DFT results

Crystal & Space group & Method & Remark & Mixing enthalpy with respect to Cm SnBi₄S₇ and Cm SnAs₄S₇ [meV per atom] \\
\hline
SnBiAs3S7 & Cm & HSE06 & doubtful: it includes the strain energy of another functional's geometry & 23.89 \\